With r2SCAN+rVV10, we obtain for Tl2PdBr6 (space group #225) a density ρ of 6.31 g/cm^3, an energy above the lowest-energy combination of other phases of -41 meV/atom and an atomization energy per atom of 2.66 eV atom⁻¹.

Calculations on Ca2HfSnO6 (space group P21/m) with DFT-PBE yield a density ρ of 6.10 g/cm^3, an energy above the lowest-energy combination of other phases of 3 meV/atom and an atomization energy per atom of 6.00 eV atom⁻¹.

Calculations on YbNiH (space group #63) with DFT-PBE yield a density ρ of 9.10 g/cm^3, an energy above the lowest-energy combination of other phases of 187 meV/atom, an atomization energy per atom of 3.17 eV atom⁻¹ and a N(EF) of 1.39 per eV per atom.

With DFT-PBE, we obtain for Ca2PdAg (space group Fm-3m) a density ρ of 5.12 g/cm^3, an energy above the lowest-energy combination of other phases of 12 meV/atom, an atomization energy per atom of 3.02 eV atom⁻¹ and a N(EF) of 0.43 per eV per atom.

With r2SCAN+rVV10, we obtain for Tl3SrInTe3 (space group Fmm2) a density ρ of 7.60 g/cm^3 and an atomization energy per atom of 3.13 eV atom⁻¹.

Calculations on delafossite copper indium oxide with DFT-PBE yield a density ρ of 6.14 g/cm^3, an energy above the lowest-energy combination of other phases of 6 meV/atom and an atomization energy per atom of 4.14 eV atom⁻¹.

Calculations on ErPdSb (space group F-43m) with r2SCAN+rVV10 yield a density ρ of 9.59 g/cm^3 and an energy above the lowest-energy combination of other phases of -152 meV/atom.

In experiments on MnFeO3 (bixbyite, Ia-3), the density is 4.945 g/cm³. Calculations on MnFeO3 (space group #9) with r2SCAN+U yield a density ρ of 5.16 g/cm^3 and an energy above the lowest-energy combination of other phases of 32 meV/atom.

Calculations on Ni3CoO4 (space group #221) with r2SCAN+U+rVV10 yield a density ρ of 6.75 g/cm^3 and an energy above the lowest-energy combination of other phases of 6 meV/atom.

With DFT-r2SCAN, we obtain for Mg2NiMn3O8 (space group #2) a density ρ of 4.55 g/cm^3, an energy above the lowest-energy combination of other phases of 25 meV/atom and an atomization energy per atom of 5.10 eV atom⁻¹.

With DFT-PBE, we obtain for InTaO3 (space group P4mm) a density ρ of 6.83 g/cm^3, an energy above the lowest-energy combination of other phases of 118 meV/atom and an atomization energy per atom of 6.10 eV atom⁻¹.

Calculations on Ba2VSi2O7Br (space group P4bm) with r2SCAN+U yield a density ρ of 4.73 g/cm^3 and an energy above the lowest-energy combination of other phases of 17 meV/atom.